## CuPdZn (space group No. 11)
r2SCAN results
V/N: 13 Å³/atom

## Ge5Ir3La2 (space group No. 72)
r2SCAN results
V/N: 19 Å³/atom

## Li4AgBr5 (space group P3m1)
r2SCAN+rVV10 results
V/N: 25 Å³/atom

## Sr2In (space group P-62m)
r2SCAN results
V/N: 41 Å³/atom

## B4Mn3W (space group No. 6)
r2SCAN results
V/N: 9 Å³/atom

## Au3La3Sb4 (space group No. 220)
r2SCAN+rVV10 results
V/N: 26 Å³/atom

## DyGePd (space group No. 44)
r2SCAN results
V/N: 19 Å³/atom

## ScHf4Zr4 (space group I4/mmm)
r2SCAN results
V/N: 23 Å³/atom

## CuNi6Pt12 (space group No. 148)
r2SCAN results
V/N: 14 Å³/atom

## NaTlF4 (space group P3121)
r2SCAN results
V/N: 13 Å³/atom

## SrRh6Sb4 (space group P-6m2)
r2SCAN results
V/N: 18 Å³/atom

## Rb4ScSbCl12 (space group P4/mmm)
r2SCAN+rVV10 results
V/N: 28 Å³/atom